When the reaction MoO2(C2H5)I* → MoO2I* + C2H5* on Mo(110) is calculated with harmonic transition-state theory on optB88-vdW//rev-vdW-DF2 (remark: the same calculation in rev-vdW-DF2 missed its lab check on barriers), the log10 of the forward rate constant in s⁻¹ (200 °C) is 8.4, the log10 of the forward rate constant in s⁻¹ (300 °C) is 9.1 and the log10 of the forward rate constant in s⁻¹ (400 °C) is 9.7.
When the reaction Ir(cod)(Cp)* + O* → Ir(cyclo[CCHCHCHCH])(cod)* + OH* on Ir(211) (cod: 1,5-cyclooctadiene) is calculated with harmonic transition-state theory on RPBE//rev-vdW-DF2, the log10 of the forward rate constant in s⁻¹ (200 °C, per site at unit coverages) is 3.5, the log10 of the forward rate constant in s⁻¹ (300 °C, per site at unit coverages) is 5.1, the log10 of the forward rate constant in s⁻¹ (400 °C, per site at unit coverages) is 6.3 and the log10 of the backward rate constant in s⁻¹ (300 °C, per site at unit coverages) is -15.5.
When the elementary step CH3C(CH2)CH2* → TMM* + H* on Ru(0001) (TMM = trimethylenemethane) (tmm: trimethylenemethane) is calculated with harmonic transition-state theory on optB88-vdW//rev-vdW-DF2 (remark: the same calculation in rev-vdW-DF2 missed its lab check on barriers), the log10 of the forward rate constant in s⁻¹ (200 °C) is 10.5, the log10 of the forward rate constant in s⁻¹ (300 °C) is 11.0, the log10 of the forward rate constant in s⁻¹ (400 °C) is 11.3 and the log10 of the backward rate constant in s⁻¹ (300 °C, per site at unit coverages) is 6.2.
When PF_ads → F_ads + P_ads on the (211) surface of rhodium is calculated with harmonic transition-state theory on RPBE//rev-vdW-DF2, the log10 of the forward rate constant in s⁻¹ (200 °C) is 2.6, the log10 of the forward rate constant in s⁻¹ (300 °C) is 4.4, the log10 of the forward rate constant in s⁻¹ (400 °C) is 5.7 and the log10 of the backward rate constant in s⁻¹ (300 °C, per site at unit coverages) is 4.1.
We ran harmonic transition-state theory on optB88-vdW//rev-vdW-DF2 on the reaction TaNCl3* → TaCl3* + N* on N-terminated ε-TaN(10-11) (remark: the same calculation in rev-vdW-DF2 missed its lab check on barriers; the saddle is mainly another motion than the bond's breaking) and found that its log10 of the forward rate constant in s⁻¹ (200 °C) is -5.9, its log10 of the forward rate constant in s⁻¹ (300 °C) is -2.7, its log10 of the forward rate constant in s⁻¹ (400 °C) is -0.5 and its log10 of the backward rate constant in s⁻¹ (300 °C, per site at unit coverages) is 4.7.